DFT results

orthorhombic Hf5ZrZn2O2 [Amm2], at a pressure of 4 GPa
functional: r²SCAN+SOC
electronic DOS in a window of about ±0.2 eV centered on the Fermi energy: 0.553 states/eV per atom

Ir2SnPb7 [Cm], +1.5% biaxial strain in the (001) plane
functional: r²SCAN-L
electronic DOS in a window of about ±0.2 eV centered on the Fermi energy: 0.468 states/eV per atom

Sn4Se3Te, sheet, strained +2.25% along both in-plane axes
functional: DFT-r2SCAN
CBM effective mass: 0.20 m_0

triclinic C14H12Cl6Si2 [P-1]
functional: r²SCAN+D3(BJ)
remark: doubtful
direction-averaged hole mass mh (harmonic mean): 4.889 m_0

hexagonal YIr2In [P63/mmc], +3% strain applied along the [1-100] axis
functional: DFT-PBEsol
remark: doubtful: the average over energy may be far from the value at the Fermi level itself, and can even change the other way
electronic DOS in a window of about ±0.2 eV centered on the Fermi energy: 1.159 states/eV per atom

monoclinic C8H5NiS5 [P21], at a pressure of 6 GPa
functional: PBEsol+SOC
largest local magnetic moment (spin contribution): 0.305 Bohr magnetons
max. abs. orbital moment on a single atom: 0.019 Bohr magnetons

orthorhombic Sr2TaNO3 [Immm], (001) biaxial strain, ε = +3%
functional: DFT-r2SCAN
strain-induced change in total energy: 24.04 meV/atom
avg. in-plane stress (+ = tension): 8.342 GPa

orthorhombic LaPtAlGe [Cmcm]
functional: DFT-PBEsol
volume: 20.6 Å3/atom

cubic Ca2MgSO6 [Fm-3m]
functional: mBJ
remark: doubtful
direction-averaged hole mass mh (harmonic mean): 1.305 m_0

tetragonal Hf5WCo4 [P4/mmm]
functional: PET-OMat-S (machine-learned potential)
stiffness matrix element C44: 59.38 GPa
isotropic Poisson ratio (VRH): 0.329
vL (polycrystal): 4.159 km s⁻¹
polycrystalline transverse sound velocity: 2.101 km s⁻¹
Debye temperature from elastic wave velocities: 276.6 K

Ta2IrAl3 [P63/mmc]
functional: MACE-MPA-0 (machine-learned potential)
E_f: -0.55 eV atom⁻¹

IrCu2Al4 [Cmmm], at 6 GPa
functional: PET-OMAD-S (machine-learned potential)
volume: 13.7 Å3/atom